ωB97X-D3(BJ) gives NbBr₅ + SiCl₂ → Nb(SiBrCl₂)Br₄ (insertion, gas phase) a Nb–Br distance in the product (broken bond) of 2.97 Å, a Mayer's bond order for the ruptured niobium-bromine bond in the reaction product of 0.39, a d(Nb–Si) of the new bond in the product of 2.56 Å, a MBO(Nb–Si) for the new bond in the product of 0.91, a d(Si–Br) of the new bond in the product of 2.25 Å and a MBO(Si–Br) for the new bond in the product of 0.98.
ωB97X-D3(BJ) predicts that gaseous NbBr4⁺ (singlet, cation of: niobium tetrabromide) has a Nb–Br distance (center to ligand) of 2.328 Å, a smallest bromine–niobium–bromine angle of 109 degrees and a ∠(Br–Nb–Br)_max of 110 degrees.
ωB97X-D3(BJ) predicts that gaseous NbBr (name: niobium monobromide) has a distance between the niobium and bromine atoms of 2.441 Å.
ωB97X-D3(BJ) predicts that an intermediate in the gas-phase exchange of ligands between NbBr₅ and AlCl₃ to give NbBr₄Cl and AlBrCl₂ (S = 0, new bonds formed and old bonds not yet broken) has a Nb-Br internuclear distance for the bond broken in going from reactants to products of 2.73 Å, a Nb–Br Mayer BO (bond cleaved in the reaction) of 0.61, an Al-Cl internuclear distance for the bond broken in going from reactants to products of 2.22 Å, an Al–Cl Mayer BO (bond cleaved in the reaction) of 0.74, a niobium–chlorine distance for the bond that the reaction forms of 2.61 Å and a niobium-chlorine bond order from Mayer analysis for the bond that the reaction forms of 0.58.
ωB97X-D3(BJ) predicts that gaseous NbBr⁺ (quartet, cation of: niobium monobromide) has a distance between the niobium and bromine atoms of 2.324 Å.
ωB97X-D3(BJ) predicts that the product complex of the vapor-phase ligand redistribution NbBr₅ + Al(CH₃)₃ → Nb(CH₃)Br₄ + Al(CH₃)₂Br (in the singlet electronic state) has a Nb-Br internuclear distance for the bond broken in going from reactants to products of 2.75 Å, a Nb–Br Mayer BO (bond cleaved in the reaction) of 0.62, an Al-C internuclear distance for the bond broken in going from reactants to products of 5.05 Å, an Al–C Mayer BO (bond cleaved in the reaction) of 0.00, a niobium–carbon distance for the bond that the reaction forms of 2.13 Å and a niobium-carbon bond order from Mayer analysis for the bond that the reaction forms of 1.18.
ωB97X-D3(BJ) gives the transition state for the gas-phase silylation reaction NbBr₅ + SiH₄ → Nb(SiH₃)Br₄ + HBr (singlet pathway) a breaking Nb–Br bond length of 3.14 Å, a breaking-bond Nb-Br MBO of 0.37, a breaking H–Si bond length of 2.03 Å, a breaking-bond H-Si MBO of 0.09, a length of the developing niobium–silicon bond of 2.65 Å and a Mayer's bond order for the nascent niobium-silicon bond of 0.88.
ωB97X-D3(BJ) predicts that the prereaction complex for the ligand exchange NbBr₅(g) + AlH(CH₃)₂(g) → NbHBr₄(g) + Al(CH₃)₂Br(g) (in the singlet electronic state) has a Nb-Br internuclear distance for the bond broken in going from reactants to products of 2.54 Å, a Nb–Br Mayer BO (bond cleaved in the reaction) of 0.90, an Al-H internuclear distance for the bond broken in going from reactants to products of 1.60 Å, an Al–H Mayer BO (bond cleaved in the reaction) of 0.92, a niobium–hydrogen distance for the bond that the reaction forms of 4.34 Å and a niobium-hydrogen bond order from Mayer analysis for the bond that the reaction forms of 0.00.
PBE0-D3(BJ) predicts that gaseous NbBr4 has an interatomic distance between the central niobium atom and the bromine atom of the ligand of 2.410 Å, an intrinsic atomic orbital partial charge on the central niobium of 1.01 e and a QTAIM atomic charge q(Nb) at the central atom of 1.91 e.